formula  symmetry  method  remark  result
KPZn  P6<sub>3</sub>/mmc, #194  HSE06 hybrid DFT  -  calculated least direct gap 1.77 eV
Ga4SnSb2Te  P-42m  HSE06+D3  -  calculated least direct gap 0.69 eV; calculated band gap with spin-orbit coupling 0.22 eV; density 5.66 g/cm³; energy above competing phases 36 meV/atom
HoBiS3  Pnma  HSE06 hybrid DFT  4f levels left out  calculated least direct gap 2.57 eV
TlHfF5  P21/c  r2SCAN meta-GGA  -  calculated least direct gap 5.24 eV